DFT results

Within DFT (PBE), TiNb3Ru8 (P-4m2) is found to have a crystal density of 10.10 g/cm3, a ⟨d_NN⟩ of 2.688 Å, an a of 5.093 Å, a cell length c of 7.195 Å and a mean distance between the ruthenium site and the 6 closest atoms of 2.546 Å.